Relaxed structures from a DFT study of Fe on Ga's site at the Ga core of the Lomer edge dislocation in GaAs (F-43m)

They can include metastable forms and reference structures, such as a clean host or a free molecule. Learned potentials proposed many of the starting structures, and made any amorphous part.

The defect in the dipole's cell (As280FeGa279, net moment 5 μB), relaxed in r2SCAN:
560
Lattice="19.9079 -20.1493 -2.0116 19.9108 20.1493 1.9971 0 0 16.0337" pbc="T T T"
Ga 19.947 -18.005 -0.008
As 22.042 -16.571 -0.009
As 18.071 -16.512 -0.008
Ga 20.439 -12.251 -0.008
Ga 24.434 -12.292 -0.01
Ga 16.544 -12.14 -0.007
Ga 12.631 -11.977 -0.005
As 26.514 -10.892 -0.011
As 18.532 -10.754 -0.007
As 22.456 -10.818 -0.01
As 10.616 -10.671 -0.005
As 14.637 -10.675 -0.006
Ga 8.632 -6.673 -0.003
Ga 12.597 -6.67 -0.006
Ga 16.496 -6.56 -0.006
Ga 20.368 -6.477 -0.009
Ga 24.378 -6.472 -0.01
Ga 28.468 -6.382 -0.011
Ga 32.582 -6.382 -0.012
As 10.612 -5.358 -0.003
As 6.726 -5.223 -0.004
As 14.502 -5.218 -0.004
As 18.355 -5.036 -0.008
As 22.319 -5.029 -0.009
As 26.357 -4.978 -0.011
As 34.692 -4.978 -0.013
As 30.525 -4.858 -0.012
Ga 9.385 -1.215 0.011
Ga 11.826 -1.219 0.001
Ga 5.539 -0.831 -0.007
Ga 15.676 -0.815 -0.006
Ga 1.533 -0.746 -0.001
Ga 19.693 -0.742 -0.008
Ga 23.729 -0.7 -0.009
Ga 37.32 -0.7 -0.014
Ga 27.82 -0.622 -0.011
Ga 33.23 -0.622 -0.013
As 19.549 -19.405 1.997
Ga 18.291 -15.096 1.996
Ga 22.258 -15.146 1.993
As 24.355 -13.753 1.988
As 20.33 -13.675 1.995
As 16.476 -13.518 1.998
Ga 18.529 -9.36 1.997
Ga 22.456 -9.371 1.994
Ga 26.501 -9.4 1.992
Ga 10.616 -9.329 2
Ga 14.625 -9.329 1.998
As 8.606 -8.015 2.001
As 12.623 -8.012 1.999
As 16.577 -7.93 1.998
As 20.472 -7.902 1.995
As 24.465 -7.933 1.994
As 28.512 -7.88 1.993
Ga 10.613 -4.025 2
Ga 6.836 -3.863 2.001
Ga 14.382 -3.854 1.999
Ga 18.159 -3.623 1.996
Ga 22.13 -3.597 1.995
Ga 26.221 -3.522 1.993
Ga 34.828 -3.522 1.992
Ga 30.525 -3.364 1.992
As 8.784 -2.513 2
As 12.433 -2.503 2
As 5.109 -2.218 2.002
As 16.11 -2.209 1.997
As 20.049 -2.148 1.996
As 24.059 -2.119 1.995
As 36.988 -2.119 1.99
As 28.223 -2.025 1.993
As 32.826 -2.025 1.992
Fe 8.286 1.922 2.001
Ga 13.052 1.941 1.998
Ga 4.053 2.093 2.003
Ga 17.187 2.101 1.996
Ga 21.196 2.145 1.996
Ga 25.132 2.205 1.995
Ga 35.922 2.206 1.99
Ga 28.794 2.682 1.993
Ga 32.259 2.681 1.992
As 10.656 3.1 2
As 6.271 3.394 2.002
As 15.01 3.471 1.998
As 19.105 3.585 1.997
As 23.072 3.637 1.996
As 26.771 3.933 1.994
As 34.281 3.933 1.991
As 30.527 4.278 1.992
Ga 8.604 7.707 2.001
Ga 12.639 7.718 1.999
Ga 16.714 7.865 1.998
Ga 20.705 7.899 1.996
Ga 24.598 8.008 1.994
Ga 28.512 8.172 1.993
As 10.618 9.238 2
As 14.634 9.265 1.999
As 18.691 9.336 1.997
As 22.612 9.396 1.995
As 26.505 9.472 1.994
Ga 24.643 13.586 1.994
Ga 16.764 13.678 1.998
Ga 20.772 13.671 1.996
As 18.821 15.12 1.997
As 22.783 15.109 1.995
Ga 19.947 -18.004 4.001
As 22.041 -16.568 3.999
As 18.071 -16.512 4.001
Ga 20.44 -12.252 3.999
Ga 24.436 -12.295 3.994
Ga 16.544 -12.14 4.002
Ga 12.631 -11.976 4.003
As 26.514 -10.892 3.996
As 18.532 -10.754 4.001
As 22.457 -10.82 3.996
As 10.616 -10.671 4.004
As 14.637 -10.675 4.002
Ga 8.632 -6.673 4.005
Ga 12.597 -6.669 4.003
Ga 16.496 -6.56 4.001
Ga 20.368 -6.477 3.999
Ga 24.378 -6.472 3.998
Ga 28.468 -6.382 3.997
Ga 32.581 -6.382 3.996
As 10.612 -5.358 4.003
As 6.726 -5.223 4.006
As 14.502 -5.218 4.002
As 18.356 -5.037 4
As 22.319 -5.029 3.999
As 26.357 -4.978 3.997
As 34.692 -4.978 3.996
As 30.524 -4.858 3.997
Ga 9.385 -1.216 3.989
Ga 11.826 -1.218 3.999
Ga 5.539 -0.831 4.01
Ga 15.676 -0.815 4
Ga 1.534 -0.746 4.008
Ga 19.693 -0.742 4.001
Ga 23.729 -0.7 3.999
Ga 37.32 -0.699 3.994
Ga 27.82 -0.622 3.998
Ga 33.23 -0.622 3.996
As 7.702 0.549 3.956
As 13.483 0.541 3.995
As 3.667 0.691 4.007
As 17.557 0.696 4
As 21.588 0.744 4
As 25.624 0.816 4
As 35.427 0.818 3.994
As 29.283 1.343 3.997
As 31.769 1.344 3.996
Ga 10.643 4.629 3.994
Ga 6.411 4.882 3.989
Ga 14.841 4.911 4.002
Ga 18.89 5.008 4.001
Ga 22.854 5.053 4
Ga 26.682 5.306 3.998
Ga 34.373 5.306 3.996
Ga 30.527 5.578 3.997
As 8.59 6.197 4
As 12.664 6.218 4.006
As 16.802 6.413 4.003
As 20.818 6.477 4.001
As 24.667 6.631 3.999
As 28.518 6.838 3.998
As 32.536 6.838 3.996
Ga 10.618 10.742 4.003
Ga 14.644 10.754 4.003
Ga 18.689 10.781 4.002
Ga 22.613 10.79 3.999
Ga 26.515 10.817 3.999
As 16.679 12.219 4.003
As 20.671 12.248 4.001
As 24.564 12.218 3.999
As 12.63 12.271 4.004
Ga 22.974 16.52 4
Ga 19.008 16.551 4.002
As 21.088 17.999 4.001
As 19.551 -19.405 6.005
Ga 18.289 -15.095 6.005
Ga 22.256 -15.144 6.003
As 20.327 -13.674 6.004
As 24.346 -13.743 6.002
As 16.475 -13.517 6.007
Ga 18.529 -9.36 6.005
Ga 22.456 -9.372 6.001
Ga 26.501 -9.401 6
Ga 10.616 -9.329 6.008
Ga 14.626 -9.329 6.007
As 8.606 -8.014 6.009
As 12.623 -8.012 6.007
As 16.577 -7.93 6.005
As 20.472 -7.902 6.003
As 24.465 -7.934 6.002
As 28.511 -7.88 6.001
Ga 10.611 -4.015 5.999
Ga 6.843 -3.858 6.007
Ga 14.383 -3.855 6.004
Ga 18.16 -3.624 6.004
Ga 22.131 -3.598 6.003
Ga 26.221 -3.522 6.002
Ga 34.828 -3.522 6
Ga 30.525 -3.364 6.001
As 8.784 -2.494 6.003
As 12.436 -2.501 6.001
As 5.111 -2.219 6.014
As 16.111 -2.21 6.004
As 20.05 -2.149 6.004
As 24.059 -2.119 6.003
As 36.988 -2.119 5.999
As 28.223 -2.025 6.002
As 32.826 -2.025 6
Ga 8.177 1.898 5.992
Ga 13.05 1.911 6.004
Ga 4.05 2.094 6.01
Ga 17.182 2.099 6.005
Ga 21.194 2.145 6.004
Ga 25.131 2.205 6.004
Ga 35.921 2.206 5.998
Ga 28.793 2.682 6.001
Ga 32.259 2.681 6
As 10.619 3.102 6.002
As 6.237 3.46 6.007
As 14.996 3.467 6.006
As 19.1 3.584 6.005
As 23.07 3.637 6.004
As 26.771 3.933 6.002
As 34.281 3.933 6
As 30.526 4.278 6.001
Ga 8.602 7.707 6.003
Ga 12.639 7.718 6.009
Ga 16.714 7.865 6.007
Ga 20.705 7.9 6.005
Ga 24.598 8.008 6.003
Ga 28.512 8.172 6.002
As 10.617 9.237 6.007
As 14.634 9.265 6.008
As 18.691 9.336 6.007
As 22.612 9.396 6.004
As 26.504 9.472 6.003
Ga 24.643 13.586 6.004
Ga 16.764 13.679 6.007
Ga 20.772 13.671 6.005
As 18.821 15.12 6.006
As 22.783 15.109 6.005
Ga 19.947 -18.004 8.009
As 22.041 -16.567 8.008
As 18.071 -16.512 8.009
Ga 20.438 -12.25 8.009
Ga 24.432 -12.289 8.007
Ga 16.543 -12.139 8.011
Ga 12.63 -11.976 8.012
As 26.512 -10.89 8.006
As 18.531 -10.753 8.01
As 22.454 -10.816 8.007
As 10.615 -10.67 8.013
As 14.636 -10.674 8.012
Ga 8.634 -6.67 8.012
Ga 12.594 -6.665 8.009
Ga 16.496 -6.56 8.009
Ga 20.369 -6.478 8.008
Ga 24.378 -6.473 8.007
Ga 28.468 -6.383 8.006
Ga 32.581 -6.382 8.005
As 10.611 -5.35 8.007
As 6.728 -5.22 8.012
As 14.502 -5.218 8.009
As 18.356 -5.037 8.008
As 22.319 -5.03 8.008
As 26.357 -4.978 8.006
As 34.692 -4.978 8.004
As 30.524 -4.858 8.005
Ga 9.4 -1.232 8.013
Ga 11.835 -1.234 8.012
Ga 5.548 -0.824 8.014
Ga 15.68 -0.821 8.009
Ga 1.537 -0.744 8.016
Ga 19.693 -0.743 8.009
Ga 23.729 -0.7 8.007
Ga 37.321 -0.699 8.003
Ga 27.82 -0.622 8.006
Ga 33.231 -0.622 8.004
As 7.746 0.528 8.011
As 13.484 0.531 8.009
As 3.673 0.693 8.016
As 17.557 0.695 8.009
As 21.588 0.744 8.008
As 25.624 0.816 8.008
As 35.427 0.817 8.002
As 29.282 1.343 8.006
As 31.769 1.344 8.005
Ga 10.617 4.627 8.008
Ga 6.404 4.905 8.012
Ga 14.833 4.908 8.01
Ga 18.886 5.007 8.009
Ga 22.853 5.053 8.009
Ga 26.681 5.306 8.006
Ga 34.372 5.307 8.004
Ga 30.527 5.579 8.005
As 8.582 6.208 8.011
As 12.652 6.21 8.011
As 16.797 6.411 8.011
As 20.815 6.476 8.009
As 24.666 6.631 8.007
As 28.517 6.838 8.006
As 32.536 6.839 8.005
Ga 10.617 10.742 8.012
Ga 14.643 10.754 8.012
Ga 18.688 10.781 8.011
Ga 22.613 10.79 8.008
Ga 26.516 10.817 8.007
As 16.678 12.219 8.012
As 20.671 12.249 8.01
As 24.564 12.217 8.008
As 12.63 12.27 8.012
Ga 22.975 16.52 8.01
Ga 19.008 16.552 8.01
As 21.088 17.999 8.01
As 19.551 -19.405 10.013
Ga 18.289 -15.095 10.013
Ga 22.256 -15.144 10.013
As 20.327 -13.674 10.013
As 24.346 -13.743 10.012
As 16.475 -13.517 10.015
Ga 18.528 -9.359 10.014
Ga 22.456 -9.372 10.013
Ga 26.501 -9.401 10.012
Ga 10.616 -9.327 10.017
Ga 14.623 -9.325 10.015
As 8.608 -8.011 10.017
As 12.62 -8.006 10.016
As 16.576 -7.929 10.015
As 20.472 -7.902 10.013
As 24.465 -7.934 10.012
As 28.511 -7.88 10.01
Ga 10.615 -4.024 10.017
Ga 6.844 -3.861 10.018
Ga 14.387 -3.86 10.016
Ga 18.161 -3.625 10.013
Ga 22.131 -3.598 10.012
Ga 26.221 -3.522 10.01
Ga 34.828 -3.522 10.008
Ga 30.525 -3.364 10.009
As 8.79 -2.508 10.016
As 12.44 -2.509 10.017
As 5.118 -2.215 10.019
As 16.112 -2.212 10.014
As 20.05 -2.149 10.013
As 24.06 -2.119 10.012
As 36.989 -2.119 10.007
As 28.223 -2.025 10.01
As 32.826 -2.025 10.008
Ga 8.184 1.914 10.017
Ga 13.053 1.909 10.015
Ga 4.051 2.096 10.02
Ga 17.181 2.098 10.013
Ga 21.193 2.145 10.012
Ga 25.13 2.205 10.012
Ga 35.922 2.206 10.007
Ga 28.793 2.681 10.01
Ga 32.259 2.681 10.009
As 10.617 3.104 10.017
As 6.238 3.465 10.018
As 14.995 3.467 10.015
As 19.1 3.584 10.014
As 23.07 3.636 10.013
As 26.77 3.932 10.01
As 34.281 3.933 10.008
As 30.526 4.278 10.009
Ga 8.601 7.712 10.017
Ga 12.634 7.713 10.016
Ga 16.711 7.864 10.015
Ga 20.704 7.899 10.013
Ga 24.598 8.009 10.012
Ga 28.512 8.173 10.011
As 10.617 9.238 10.017
As 14.63 9.262 10.016
As 18.689 9.335 10.014
As 22.612 9.396 10.012
As 26.505 9.473 10.012
Ga 24.645 13.588 10.01
Ga 16.764 13.679 10.015
Ga 20.773 13.672 10.014
As 18.822 15.121 10.014
As 22.784 15.11 10.014
Ga 19.947 -18.004 12.018
As 22.041 -16.568 12.017
As 18.071 -16.512 12.017
Ga 20.439 -12.251 12.018
Ga 24.436 -12.294 12.02
Ga 16.543 -12.139 12.018
Ga 12.631 -11.976 12.019
As 26.514 -10.892 12.017
As 18.531 -10.753 12.018
As 22.457 -10.819 12.018
As 10.616 -10.67 12.02
As 14.637 -10.674 12.018
Ga 8.634 -6.67 12.023
Ga 12.594 -6.665 12.023
Ga 16.495 -6.56 12.02
Ga 20.368 -6.477 12.017
Ga 24.378 -6.472 12.015
Ga 28.468 -6.383 12.014
Ga 32.582 -6.382 12.013
As 10.611 -5.35 12.026
As 6.729 -5.22 12.023
As 14.502 -5.218 12.022
As 18.355 -5.037 12.018
As 22.319 -5.029 12.016
As 26.357 -4.978 12.014
As 34.692 -4.978 12.012
As 30.525 -4.858 12.013
Ga 9.4 -1.232 12.02
Ga 11.835 -1.234 12.021
Ga 5.548 -0.824 12.023
Ga 15.68 -0.821 12.018
Ga 1.537 -0.744 12.024
Ga 19.693 -0.743 12.017
Ga 23.729 -0.7 12.016
Ga 37.321 -0.699 12.011
Ga 27.82 -0.622 12.014
Ga 33.231 -0.622 12.012
As 7.746 0.528 12.024
As 13.484 0.531 12.02
As 3.673 0.693 12.025
As 17.557 0.695 12.017
As 21.588 0.744 12.016
As 25.624 0.816 12.016
As 35.427 0.817 12.011
As 29.282 1.343 12.014
As 31.769 1.344 12.013
Ga 10.617 4.627 12.025
Ga 6.403 4.905 12.024
Ga 14.833 4.908 12.02
Ga 18.886 5.007 12.018
Ga 22.853 5.053 12.017
Ga 26.681 5.306 12.015
Ga 34.372 5.307 12.012
Ga 30.527 5.578 12.014
As 8.582 6.208 12.023
As 12.652 6.21 12.021
As 16.797 6.411 12.019
As 20.815 6.476 12.017
As 24.666 6.631 12.015
As 28.517 6.838 12.014
As 32.536 6.839 12.013
Ga 10.617 10.742 12.022
Ga 14.643 10.753 12.019
Ga 18.688 10.781 12.018
Ga 22.614 10.791 12.016
Ga 26.517 10.82 12.015
As 16.678 12.218 12.019
As 20.671 12.248 12.017
As 24.566 12.22 12.016
As 12.63 12.27 12.02
Ga 22.979 16.524 12.017
Ga 19.01 16.552 12.018
As 21.09 18 12.017
As 19.549 -19.406 14.022
Ga 18.29 -15.095 14.022
Ga 22.258 -15.146 14.023
As 24.354 -13.753 14.025
As 20.329 -13.675 14.021
As 16.476 -13.517 14.023
Ga 18.529 -9.359 14.023
Ga 22.455 -9.371 14.02
Ga 26.501 -9.4 14.02
Ga 10.616 -9.329 14.025
Ga 14.625 -9.329 14.023
As 8.607 -8.014 14.026
As 12.623 -8.012 14.024
As 16.577 -7.93 14.024
As 20.472 -7.902 14.021
As 24.465 -7.933 14.019
As 28.512 -7.88 14.018
Ga 10.611 -4.016 14.034
Ga 6.844 -3.858 14.028
Ga 14.383 -3.855 14.027
Ga 18.159 -3.623 14.022
Ga 22.131 -3.597 14.02
Ga 26.221 -3.522 14.019
Ga 34.828 -3.522 14.017
Ga 30.525 -3.364 14.018
As 8.784 -2.494 14.031
As 12.436 -2.501 14.032
As 5.111 -2.219 14.024
As 16.11 -2.21 14.024
As 20.049 -2.148 14.022
As 24.059 -2.119 14.02
As 36.988 -2.119 14.015
As 28.224 -2.025 14.019
As 32.826 -2.025 14.017
Ga 8.177 1.898 14.043
Ga 13.05 1.911 14.025
Ga 4.049 2.094 14.03
Ga 17.182 2.099 14.021
Ga 21.194 2.145 14.021
Ga 25.131 2.205 14.021
Ga 35.921 2.206 14.015
Ga 28.793 2.681 14.018
Ga 32.259 2.681 14.017
As 10.618 3.102 14.031
As 6.238 3.46 14.029
As 14.996 3.466 14.023
As 19.1 3.584 14.022
As 23.07 3.636 14.021
As 26.771 3.932 14.019
As 34.281 3.933 14.017
As 30.526 4.278 14.018
Ga 8.602 7.707 14.031
Ga 12.638 7.718 14.023
Ga 16.714 7.865 14.022
Ga 20.705 7.9 14.021
Ga 24.599 8.009 14.019
Ga 28.512 8.173 14.018
As 10.617 9.237 14.026
As 14.634 9.265 14.023
As 18.691 9.336 14.022
As 22.612 9.397 14.02
As 26.505 9.473 14.019
Ga 24.645 13.588 14.021
Ga 16.764 13.679 14.023
Ga 20.772 13.672 14.021
As 18.822 15.12 14.022
As 22.784 15.11 14.02
As 13.483 0.541 16.035
As 3.667 0.69 16.033
As 17.557 0.696 16.026
As 21.588 0.744 16.025
As 25.624 0.816 16.025
As 35.426 0.817 16.019
As 29.283 1.343 16.023
As 31.769 1.344 16.021
Ga 10.642 4.629 16.039
Ga 6.411 4.883 16.048
Ga 14.841 4.911 16.027
Ga 18.89 5.008 16.026
Ga 22.854 5.053 16.025
Ga 26.682 5.306 16.023
Ga 34.372 5.307 16.021
Ga 30.527 5.579 16.022
As 8.59 6.198 16.035
As 12.664 6.218 16.026
As 16.802 6.413 16.026
As 20.818 6.477 16.025
As 24.668 6.631 16.023
As 28.518 6.838 16.023
As 32.536 6.839 16.021
Ga 10.618 10.742 16.03
Ga 14.644 10.754 16.028
Ga 18.689 10.781 16.027
Ga 22.613 10.79 16.024
Ga 26.516 10.818 16.023
As 16.679 12.219 16.027
As 20.671 12.249 16.025
As 24.564 12.217 16.023
As 12.63 12.271 16.029
Ga 22.974 16.52 16.024
Ga 19.008 16.551 16.026
As 21.088 17.999 16.025
As 7.702 0.549 16.08
